Simulation summary

| Formula | Space group | Case | Theory | Remark | Result |
|---|---|---|---|---|---|
| Bi₃AgO₄Br₂ (110) | #38 | 7.8 Å thick film | HSE12 | - | calculated min. direct gap 3.231 eV |
| Pb₇S₅Se₂ (010) | #2 | 8.5 Å thick film | DFT (PBEsol) | - | calculated min. direct gap 0.507 eV |
| TiS₂ | #12 | two-dimensional structure, 3-layer slab | HSE06+D3(BJ) | - | calculated min. direct gap 1.138 eV |
| TaMnFeSn | F-43m | - | DFT-LDA | doubtful: the gap is so narrow that the bands may be crossed or inverted | calculated min. direct gap 0.101 eV |
| ordered Ga₀.₄Al₀.₆P (100) | #5 | 17.3 Å thick film | HSE03 | - | calculated min. direct gap 1.535 eV |
| Al₃GaAs₃Sb (11-20) | #156 | 10.2 Å thick film | HISS | - | calculated min. direct gap 2.064 eV |
| MgPbSnSe3 | P3m1 | (11-20) surface, 8.3 Å film | HSE06 hybrid DFT | - | calculated min. direct gap 2.170 eV |
| NbSe2I2 | C2/m | sheet, 1 layer | TASK | - | calculated min. direct gap 1.716 eV |
| UO₂F₂ | #166 | - | HISS | - | calculated min. direct gap 6.419 eV; harmonic average of the effective mass of holes over crystal directions 4.711 mₑ |
| TeSe2 | C2 | sheet, 5 layers | HSE06+D3 | - | calculated min. direct gap 1.837 eV |
| AuRbSeS₂ (100) | #15 | 9.1 Å thick film | sX-LDA | doubtful: the cells may differ in a second way, such as a distortion that only some of them made, so their differences needn't come from the stated change | calculated min. direct gap 2.110 eV |
| Rb2HfCl6 | - | (10-11) film, about 12 Å thick ({111} on the underlying cubic axes), with Tl for the outermost Rb | HSE12 | - | calculated min. direct gap 5.778 eV |
| Sn₂Pb₃S₃Se₂ (110) | #107 | 11.8 Å thick film | HISS | - | calculated min. direct gap 1.922 eV |
| WMg₃O₆ (010) | #14 | 10.6 Å thick film | r2SCAN meta-GGA | - | calculated min. direct gap 3.191 eV |
| InZnCsCl₆ (11-20) | #149 | 6.5 Å thick film | HSE06 hybrid DFT | - | calculated min. direct gap 5.036 eV |
| Cd4HgSe2Te3 | R3m | (010) surface, 9.0 Å film | SG4 | - | calculated min. direct gap 1.202 eV |